NdFe3(BO3)4 (R32) by r²SCAN+U → hole mass (in the ab plane) 2.9 m_e, hole mass (along c) 4.5 m_e